DFT results

crystal  case  functional  remark  result
m-ZrO2 (-111) slab in vacuum (P21/c, 6 cation layers)  2×1 surface cell, unpassivated surfaces, 2 La_Zr and 1 V_O per 89 Å² supercell, dopants in the central layers of the slab  one-shot HSE06 on r²SCAN+rVV10 orbitals and geometries  not checked against measurements  E_sol (from h-La2O3, releasing m-ZrO2) 0.959 eV per La
antipolar Pbca Hf0.5Zr0.5O2 (001) slab in vacuum (6 cation layers)  indexed on a 10.0 × 5.2 × 5.1 Å cell, Hf and Zr in alternate planes, bare, 2 La for Hf and 1 O vacancy per 53 Å² cell, dopants in the outermost cation layer  PBEsol on r²SCAN+rVV10 geometries  not checked against measurements  E_sol (from h-La2O3, releasing m-HfO2) -0.863 eV per La; Δ(E_vac,near − E_vac,far) on doping (faces near to and far from the dopants) -1.31 eV
a free-standing (010) film of 6 cation layers cut from polar orthorhombic (Pca21) HfO2  polar axis c, 2×1 cell, bare, doped with 1 La for Hf and 1 interstitial H per 53 Å² cell, dopants in the outermost cation layer at the face with the higher vacuum level before doping  r²SCAN on r²SCAN+rVV10 geometries  not checked against measurements  energy to dissolve hexagonal La2O3 along with H2O in the host and precipitate monoclinic HfO2 -2.354 eV per La; vacuum-level offset relative to its undoped value (high-E_vac face minus low-E_vac face, labelled prior to doping) -1.95 eV